Q: What does DFT (r2SCAN) give for monoclinic strontium nitride [C2/m] (uniaxially strained by +1.5% along [100])?
A: The longest distance from N to its first shell of neighbours is 2.971 Å and the mean transverse strain is -0.570 %.

Task: estimate the r2SCAN+D3(BJ) result for C10H12Cl2AgN4O2 [P-1] (at 6 GPa).
Answer: longest distance from N to its first shell of neighbours 1.331 Å and change in volume -18.19 %